DFT results

Pb4Sn2S4TeSe (Amm2), -0.5% biaxial strain in the (001) plane by PW91 => calculated minimum vertical band gap 0.799 eV
NbMoO5 (Amm2), +2% biaxial strain in the (010) plane by PBE => DOS near E_F (about ±0.2 eV) 0.332 states/eV per atom